Simulation summary

With HSE06 ΔSCF on r²SCAN+rVV10 geometries, we obtain for a surface O atom (bonded to Si, and to Hf of the adsorbate; 0.3 Å below the adsorbate-free surface's top heavy atom) beside the adsorbed product of the step O-Hf(C5H5)(NMe2)2* + H2S → O-Hf(C5H5)(NMe2)(SH)* + HNMe2 (earlier: HfCp(NMe2)3 binds at O-H and loses NMe2 as HNMe2) on silanol-terminated SiO₂ (α-cristobalite, (101) face) with 4.9 single ≡Si–OH sites per nm² (coverage 0.61 per nm²) (remark: its lab check passed, but had no case like this; the product may have lower forms) an EB(O 1s) (adsorbate-free surface E_vac = 0, calibrated to one experimental line) of 536.67 eV and an O 1s CLS relative to the substrate component of -1.28 eV.